Compound & Symmetry & System & Method & Remark & CBM effective mass [m0] & observed \\
\hline
Li$_{2}$BaTa$_{2}$O$_{7}$ & I4/mmm, No. 139 & - & SCAN & - & 0.44 & - \\
HfZrO4 & Pc & +1.5% biaxial strain in the (100) plane & PBE & doubtful & 1.98 & - \\
tetragonal bismuth(III) oxybromide & P4/nmm, No. 129 & - & r2SCAN+D3(BJ) & - & 0.38 & - \\
GeSi$_{11}$ & C2, No. 5 & - & LDA & doubtful & 0.28 & - \\
Zr$_{2}$SiN$_{4}$ & Imma, No. 74 & - & PBEsol & - & 0.36 & - \\
ScIn$_{2}$AlN$_{4}$ & C2/m, No. 12 & - & r²SCAN & - & 0.21 & - \\
ditantalum pentoxide (Ta$_{2}$O$_{5}$) & Cmmm, No. 65 & uniaxial strain ∥ [100]: +4.5% & PBEsol & doubtful & 0.39 & - \\
Ag2H6SeSO10 & No. 1 & constrained to the Na2H6SeSO10 lattice & rev-vdW-DF2 & - & 0.59 & - \\
GeSi$_{2}$O$_{6}$ & C2, No. 5 & - & PBEsol & - & 0.52 & - \\
Ga$_{6}$AlP$_{2}$As$_{5}$ & R3m, No. 160 & uniaxial strain ∥ [0001]: -1% & LDA & - & 0.06 & - \\
Y6ScInN8 & C2/m & +2.25% uniaxial strain along [001] & r2SCAN+rVV10 & - & 0.28 & - \\
ZnGeN2 & R-3m & +1.5% biaxial strain in the (10-10) plane & PBEsol & - & 0.38 & - \\
MgHgZn$_{6}$S$_{8}$ & P3m1, No. 156 & - & TPSS & - & 0.22 & - \\
gallium monophosphide (GaP) & - & with the lattice vectors of AlP & r²SCAN & - & 0.30 & unstrained GaP (zincblende, F-43m): electron mass = 0.35 m_e (X minimum) \\
SnSi$_{4}$C$_{5}$ & R3m, No. 160 & biaxially strained by -0.75% in the (10$\bar{1}$0) plane & PBEsol & - & 0.36 & - \\
SnPbZrTiO$_{6}$ & Imm2, No. 44 & - & optB88-vdW & doubtful & 0.99 & - \\
Sr2HfTiO6 & P4/mmm & - & PBEsol & - & 0.63 & - \\
silicon(IV) oxide (SiO$_{2}$) & P6$_{3}$22, No. 182 & (0001) plane strained biaxially by +2.4%, remaining dimensions unchanged & revPBE & - & 1.78 & SiO2 (amorphous): electron mass = 0.5 m_e (film, tunnelling effective mass, thermally grown thin oxide, Fowler-Nordheim tunnelling) \\
GaAlO$_{3}$ & Cm, No. 8 & (100) plane strained biaxially by +1.5%, remaining dimensions unchanged & PBE & - & 0.31 & - \\
ZrPtS4 & P2/m & - & WC & - & 0.42 & - \\
NaGeI3 & P21/m & - & PBEsol & doubtful: it relaxed to a cell whose proportions differ from the given one's by over 8% & 0.27 & - \\
lead zirconate titanate 50/50 (Pb$_{2}$ZrTiO$_{6}$) & P4mm, No. 99 & uniaxial strain ∥ [110]: -2% & SCAN & doubtful & 0.88 & - \\
rhombohedral moly disulfide & - & biaxially strained by +0.5% in the (0001) plane & r²SCAN & - & 0.64 & MoS2 (P63/mmc): electron mass = 0.85 m_e (approximate, electron-doped surface layer, density of order 1e13 cm-2, ARPES) \\
β-Si3N4 & P63/m & -2% biaxial strain in the (10-10) plane & PBE & - & 0.67 & Si3N4 (amorphous): electron mass = 0.5 m_e (film, approximate value) \\
ScLuO$_{3}$ & P$\bar{3}$m1, No. 164 & - & RPBE & - & 1.21 & - \\
B1 potassium bromide & - & - & PBE & - & 0.39 & electron mass = 0.7 m_e (polaron mass, cyclotron resonance) \\
MgCu$_{2}$SiSe$_{4}$ & Pmn2$_{1}$, No. 31 & uniaxial strain ∥ [100]: -1.5% & PBEsol & - & 0.12 & - \\
TiSi$_{2}$O$_{6}$ & C222, No. 21 & - & mBJ & doubtful & 6.44 & - \\
PtZrTiS6 & - & sheet, +3% biaxial strain in its plane & GFN1-xTB (tight binding) & doubtful & 3.37 & - \\
AlB$_{2}$N$_{3}$ & Cmc2$_{1}$, No. 36 & biaxially strained by +1.6% in the (010) plane & r²SCAN & - & 0.89 & - \\
InBN$_{2}$ & P3m1, No. 156 & - & PBEsol & - & 0.14 & - \\
W$_{3}$MoO$_{12}$ & Pmm2, No. 25 & biaxially strained by -1.5% in the (001) plane & PBEsol & doubtful & 0.23 & - \\